Compound & Space group & System & Functional & Shortest distance between the two Si atoms [Å] \\
\hline
Ba$_{6}$Ni$_{2}$SiO$_{7}$ & #1 & small pair separation & DFT-HSE06 & 2.161 \\
SiGe17C2 & Cm & close pair & DFT-r2SCAN & 2.349 \\